* LaTlTe2 [R-3m]: DFT-r2SCAN heat of formation -1.36 eV/atom
* Fe3Ir13 [Amm2]: PET-OMat-S (machine-learned potential) heat of formation -0.03 eV/atom
* Rb2NiPbO4 [P2/m]: DFT-HSE06 heat of formation -1.14 eV/atom
* ZrFeRhTl [F-43m]: WC (remark: doubtful: it includes the strain energy of another functional's geometry) heat of formation -0.18 eV/atom
* tetragonal AlK2H5 [#123]: PET-OMat-S (machine-learned potential) heat of formation -0.25 eV/atom
* triclinic C10H10AuN2Te8 [#2]: DFT (LDA) (remark: doubtful: it includes the strain energy of another functional's geometry) heat of formation 0.25 eV/atom
* tetragonal Fe2VTiTa4 [#123]: MACE-MPA-0 (machine-learned potential) heat of formation -0.11 eV/atom
* monoclinic BiCs4AsO5 [#8]: MACE-MPA-0+D3(BJ) (machine-learned potential) heat of formation -1.62 eV/atom
* monoclinic C6F4Cl2 [#14]: r²SCAN+D3(BJ) heat of formation -0.70 eV/atom
* rhombohedral Cr4V3 [#148]: MACE-MPA-0 (machine-learned potential) heat of formation -0.07 eV/atom
* Ir6Al5Si [Cmmm]: DFT-HSE06 heat of formation -1.01 eV/atom
* tetragonal Al5Cu3NiRu [#99]: r²SCAN+rVV10 heat of formation -0.45 eV/atom
* rhombohedral SnPb4STe4 [#166]: r²SCAN-L (remark: doubtful: it includes the strain energy of another functional's geometry) heat of formation -0.49 eV/atom
* tetragonal SiSSe [#119]: rev-vdW-DF2 heat of formation -0.50 eV/atom
* hexagonal molybdic oxide [#191]: SCAN+rVV10 heat of formation -1.78 eV/atom; vs lab value: MoO3 (orthorhombic, Pnma): formation enthalpy = -745 kJ/mol, or -1.93 eV/atom (298 K)
* hexagonal InRhU [#189]: N12 heat of formation -0.38 eV/atom
* Ti4Rh4AsP3 [P-43m]: DFT-PBEsol heat of formation -0.97 eV/atom
* rhombohedral SrGeCl6 [#166]: DFT (LDA) (remark: doubtful: it includes the strain energy of another functional's geometry) heat of formation -1.56 eV/atom
* rhombohedral Ga6AlAs7 [#160]: PET-OMat-S+D3(BJ) (machine-learned potential) heat of formation -0.31 eV/atom
* orthorhombic GaIn3As2Sb2 [#25]: optB88-vdW (remark: doubtful: it includes the strain energy of another functional's geometry) heat of formation -0.15 eV/atom
* triclinic C46H44N6Se2 [#2]: rev-vdW-DF2 (remark: doubtful: it includes the strain energy of another functional's geometry) heat of formation 0.03 eV/atom
* post-aragonite strontium carbonate: DFT-r2SCAN heat of formation -2.40 eV/atom; vs lab value: SrCO3 (Pnma): formation enthalpy = -1220.1 kJ/mol, or -2.5291 eV/atom (298 K)
* Zr5Tl [Amm2]: AM05 (remark: doubtful: it includes the strain energy of another functional's geometry) heat of formation -0.02 eV/atom
* SrAuSeF [P4/nmm]: DFT-HSE06 heat of formation -2.03 eV/atom
* PtCuF4 [Immm]: WC heat of formation -1.22 eV/atom
* monoclinic RuOsNa2F12 [#5]: DFT-PBEsol (remark: doubtful: the run may have ended in a false, metastable or unconverged electronic or spin state) heat of formation -1.96 eV/atom
* BaPb2Ta2O8 [R3m]: LAK (remark: doubtful: it includes the strain energy of another functional's geometry) heat of formation -2.67 eV/atom
* trigonal IrRuMoO6 [#156]: DFT-HSE06 (remark: doubtful: it includes the strain energy of another functional's geometry) heat of formation -1.03 eV/atom
* tetragonal Ti4CuNi2Pt [#99]: DFT (LDA) (remark: doubtful: it includes the strain energy of another functional's geometry) heat of formation -0.40 eV/atom
* monoclinic copper germanium sulphide [#8]: DFT-HSE06 heat of formation -0.32 eV/atom; vs lab value: Cu2GeS3 (Cc): formation enthalpy = -226 kJ/mol (298 K, EMF)
* monoclinic Pd3ZrGe4 [#6]: optPBE-vdW (remark: doubtful: it includes the strain energy of another functional's geometry) heat of formation -0.35 eV/atom
* monoclinic PbSrBa2S4 [#10]: DFT (LDA) (remark: doubtful: it includes the strain energy of another functional's geometry) heat of formation -1.81 eV/atom